Computed values

* Ca2Nb3Co8Ni6 in R-3m, No. 166: PBE E_f 0.03 eV per atom
* TiW in P4/mmm, No. 123: PET-OMat-S (machine-learned potential) E_f 0.15 eV per atom
* In5AlP6 in P-4m2, No. 115: PBEsol E_f -0.26 eV per atom
* LiGaO2 in P63/mmc: vdW-DF-C09 E_f -1.95 eV per atom
* GeSc2Se2Te2 in I-4m2: r2SCAN E_f -1.12 eV per atom
* ordered Ga2.5Al2.5C3P in P3m1, No. 156: PBEsol E_f 0.17 eV per atom
* ordered NiSi0.75Ge0.25 in Pm, No. 6: PBE E_f -0.44 eV per atom
* MnCoGe in P63/mmc: PBE E_f -0.16 eV per atom
* TiC2O6 in C2: PBE (remark: doubtful: it includes the strain energy of another functional's geometry) E_f -1.59 eV per atom
* Hf3PtS8 in R-3m, No. 166: PBE E_f -1.19 eV per atom
* BiSbO4 in P21/c, No. 14: PBE+D3(BJ) (remark: doubtful: it includes the strain energy of another functional's geometry) E_f -1.35 eV per atom
* GaSb2PAs2 in I-4m2: PBE E_f 0.17 eV per atom
* MoNbVSi6 in P2, No. 3: SevenNet-l3i5 (machine-learned potential) E_f -0.48 eV per atom
* HfZrTi2O8 in Pm: MACE-MPA-0 (machine-learned potential) E_f -3.34 eV per atom
* TaMoSTe3 in P3m1, No. 156: LDA (remark: doubtful: it includes the strain energy of another functional's geometry) E_f -0.38 eV per atom
* LaLuAl2O6 in R32, No. 155: PBE E_f -3.25 eV per atom
* ordered Hf0.5Zr0.5O2 in I41/a, No. 88: LAK (remark: doubtful: it includes the strain energy of another functional's geometry) E_f -3.84 eV per atom
* kappa-Fe3AlC in Pm-3m, No. 221: PET-OMat-S (machine-learned potential) E_f -0.20 eV per atom
* Ir2GaAs in P-6m2, No. 187: PBE E_f -0.18 eV per atom
* RbCuO in I4/mmm, started as I4/mmm: PBEsol E_f -0.93 eV per atom
* TmEr4Ni2Sn in I4/mcm, No. 140: PBE E_f -0.47 eV per atom
* MoP2 in C2/m: PBE E_f -0.52 eV per atom
* ordered W0.25Mo0.75Se0.25Te1.75 in P3m1, No. 156: rev-vdW-DF2 E_f -0.25 eV per atom
* HfTa2ZrSi4 in Pmm2: PBE E_f -0.33 eV per atom
* C15 LaMg2: PBEsol E_f -0.12 eV per atom
* RuCo2PdSi8 in R3m: PET-OMat-S (machine-learned potential) E_f -0.35 eV per atom
* Bi2GaInSe6 in P-6m2: MACE-MPA-0 (machine-learned potential) E_f -0.37 eV per atom
* ordered Zr0.5Hf0.5Si0.5Ge0.5 in Pmm2, No. 25: LDA E_f -0.60 eV per atom
* ordered Cs0.5K0.5CoF4 in P4/nmm, No. 129: PBE+U E_f -2.56 eV per atom
* GaVC2 in R3m, No. 160: PBE (remark: doubtful) E_f 0.40 eV per atom
* Pd2Si in Fm-3m, No. 225: PET-OMat-S (machine-learned potential) E_f -0.64 eV per atom; vs experiment: Pd2Si (P-62m): formation enthalpy -240 kJ/mol (298 K)
* Na2Y2V3O10 in I4/mmm, No. 139: PBE+U E_f -2.81 eV per atom